Calculated properties

Task: estimate the G0W0@ωB97X-D3(BJ)//ωB97X-D3(BJ) result for gaseous FeO (name: iron monoxide) (remark: not checked against measurements).
Answer: binding energy of occupied level 7 counted down from the HOMO, degenerate levels counted once 11.8 eV, binding energy of occupied level 8 counted down from the HOMO, degenerate levels counted once 12.9 eV, binding energy of occupied level 9 counted down from the HOMO, degenerate levels counted once 25.8 eV and binding energy of occupied level 10 counted down from the HOMO, degenerate levels counted once 26.7 eV

Q: What does G0W0@ωB97X-D3(BJ)//ωB97X-D3(BJ) give for gaseous Ti(NMe2)(OH) (name: (dimethylamido)(hydroxo)titanium) (remark: not checked against measurements)?
A: The binding energy of occupied level 7 counted down from the HOMO, degenerate levels counted once is 13.9 eV, the binding energy of occupied level 8 counted down from the HOMO, degenerate levels counted once is 15.0 eV, the binding energy of occupied level 9 counted down from the HOMO, degenerate levels counted once is 15.5 eV, the binding energy of occupied level 10 counted down from the HOMO, degenerate levels counted once is 15.5 eV, the binding energy of occupied level 11 counted down from the HOMO, degenerate levels counted once is 16.2 eV and the binding energy of occupied level 12 counted down from the HOMO, degenerate levels counted once is 19.9 eV.

Task: estimate the G0W0@ωB97X-D3(BJ)//ωB97X-D3(BJ) result for gaseous BCl(NEtMe) (name: chloro(ethylmethylamido)boron) (remark: not checked against measurements).
Answer: binding energy of occupied level 7 counted down from the HOMO, degenerate levels counted once 13.3 eV, binding energy of occupied level 8 counted down from the HOMO, degenerate levels counted once 13.7 eV, binding energy of occupied level 9 counted down from the HOMO, degenerate levels counted once 14.4 eV, binding energy of occupied level 10 counted down from the HOMO, degenerate levels counted once 14.7 eV, binding energy of occupied level 11 counted down from the HOMO, degenerate levels counted once 14.9 eV and binding energy of occupied level 12 counted down from the HOMO, degenerate levels counted once 15.4 eV

Q: What does G0W0@ωB97X-D3(BJ)//ωB97X-D3(BJ) give for gaseous BF3(SMe2) (name: (dimethyl sulfide)trifluoroboron)?
A: The binding energy of occupied level 7 counted down from the HOMO, degenerate levels counted once is 15.5 eV, the binding energy of occupied level 8 counted down from the HOMO, degenerate levels counted once is 15.9 eV, the binding energy of occupied level 9 counted down from the HOMO, degenerate levels counted once is 15.9 eV, the binding energy of occupied level 10 counted down from the HOMO, degenerate levels counted once is 16.5 eV, the binding energy of occupied level 11 counted down from the HOMO, degenerate levels counted once is 17.6 eV and the binding energy of occupied level 12 counted down from the HOMO, degenerate levels counted once is 17.9 eV.